{"compound": "Zr3Au4Sn4", "space_group": "I-42m", "method": "r²SCAN", "average net Bader charge per Zr atom [e]": 1.71, "average net Bader charge per Au atom [e]": -1.47, "average net Bader charge per Sn atom [e]": 0.19}
{"compound": "Ba3SrPt8", "space_group": "R3m", "method": "r²SCAN", "average net Bader charge per Ba atom [e]": 1.24, "average net Bader charge per Sr atom [e]": 1.40, "average net Bader charge per Pt atom [e]": -0.64}
{"compound": "PdFeTa2", "space_group": "P4/mmm, tetragonal", "method": "r²SCAN", "average net Bader charge per Ta atom [e]": 0.83, "average net Bader charge per Fe atom [e]": -0.72, "average net Bader charge per Pd atom [e]": -0.94}
{"compound": "Rh4Y5Ge10", "space_group": "P4/mbm, tetragonal", "method": "r²SCAN", "average net Bader charge per Y atom [e]": 1.71, "average net Bader charge per Rh atom [e]": -1.02, "average net Bader charge per Ge atom [e]": -0.44}
{"compound": "Li3Fe2As3O12", "space_group": "P2_1/c, monoclinic", "method": "r2SCAN+U", "average net Bader charge per Li atom [e]": 0.90, "average net Bader charge per Fe atom [e]": 2.03, "average net Bader charge per As atom [e]": 2.86, "average net Bader charge per O atom [e]": -1.28}
{"compound": "Na3Ca4P3O15Te", "space_group": "P6_3, hexagonal", "method": "r²SCAN", "average net Bader charge per Na atom [e]": 0.89, "average net Bader charge per Ca atom [e]": 1.65, "average net Bader charge per P atom [e]": 3.87, "average net Bader charge per Te atom [e]": 2.32, "average net Bader charge per O atom [e]": -1.55}
{"compound": "CoTaZr", "space_group": "Fddd, orthorhombic", "method": "r²SCAN", "average net Bader charge per Zr atom [e]": 1.11, "average net Bader charge per Ta atom [e]": 0.29, "average net Bader charge per Co atom [e]": -1.40}
{"compound": "GdVO3", "space_group": "P-1", "method": "r2SCAN+U", "average net Bader charge per Gd atom [e]": 2.11, "average net Bader charge per V atom [e]": 1.94, "average net Bader charge per O atom [e]": -1.35}